Simulation summary

Task: estimate the HSE06-D3(BJ)//r2SCAN+rVV10 result for a neutral Sb atom on N's site in H-covered AlN(0001) (H on three top atoms in four, 1.00 nm² cell) (remark: r2SCAN+rVV10 missed its lab check; includes a rearrangement of the surface).
Answer: segregation energy from the sixth atomic layer to the fourth atomic layer (negative if favourable) -0.84 eV

Q: What does RPBE//r2SCAN+rVV10 give for a neutral As atom on N's site in H-covered GaN(0001) (H on three top atoms in four, 1.05 nm² cell) (remark: r2SCAN+rVV10 missed its lab check; includes a rearrangement of the surface)?
A: The segregation energy from the sixth to the fourth atomic layer, negative if favourable is -0.37 eV.